First-principles data

Q: What does r²SCAN give for Sn2C3Si3 (space group Amm2)?
A: The formation energy from the elements is 0.8 eV per atom.

Q: What does GGA-PBEsol give for Nd$_{2}$MnIr$_{2}$ (space group C2/m) (in the La$_{2}$MnIr$_{2}$ lattice)?
A: The magnetic moment per atom is 1.3 μB per atom.

Task: estimate the BEEF-vdW result for BaZn2Bi2 (space group P-3m1) (remark: without LO-TO splitting).
Answer: maximum zone-center phonon frequency (no LO-TO splitting) 122 cm⁻¹

Task: estimate the r²SCAN+rVV10 result for CdNiC$_{2}$O$_{6}$ (space group R-3).
Answer: magnetic moment per atom 0.2 μB per atom

Q: What does HSE06+D3(BJ) give for W$_{2}$VSe$_{4}$Te$_{2}$ (space group P3m1) (remark: doubtful)?
A: The calculated E$_{g}$ is 0.4 eV.

Task: estimate the SCAN+rVV10 result for Ti$_{10}$B$_{5}$CSi$_{4}$ (space group Pm).
Answer: calculated E$_{g}$ 0.0 eV

Task: estimate the G0W0+BSE result for MgC2 (space group P42/mnm).
Answer: binding energy E$_{b}$ of the lowest-energy direct exciton 0.495 eV and 589 nm refractive index with excitonic contributions included 2.018

Q: What does r²SCAN give for Fe$_{3}$CoCr$_{8}$O$_{16}$ (space group P-4m2)?
A: The largest local spin magnetic moment μ$_{spin}$ is 3.590 Bohr magnetons.

Task: estimate the GGA-PBEsol result for InAl3As2Bi2 (space group P3m1) (on the lattice of InAl3As2Sb2).
Answer: calculated E$_{g}$ 0.0 eV

Task: estimate the Stillinger-Weber (force field) result for Cd$_{2}$Hg$_{3}$Te$_{5}$ (space group I-4m2).
Answer: bulk modulus K 42 GPa

Q: What does PET-MAD-S 1.6 (machine-learned potential) give for Zr$_{3}$Si (space group Pm-3m)?
A: The average volume per atom is 20 Å^3/atom.

Task: estimate the SevenNet-l3i5 (machine-learned potential) result for MgAg5P (space group P4/mmm).
Answer: bulk modulus K 79 GPa

Task: estimate the r²SCAN result for Nb$_{6}$Pt$_{7}$ (space group R-3m).
Answer: formation energy from the elements -0.5 eV per atom

Task: estimate the PET-OMat-S (machine-learned potential) result for Ru$_{2}$RhAl (space group P4/mmm).
Answer: bulk modulus K 229 GPa

Task: estimate the LDA result for BSc$_{3}$N$_{4}$ (space group Imm2).
Answer: effective mass of electrons 0.70 mₑ

Q: What does r²SCAN give for Cs$_{2}$BaPb$_{2}$Te$_{4}$ (space group C2/m) (sheared by +2.4% between the [001] and [010] axes)?
A: The effective mass of electrons is 0.30 mₑ.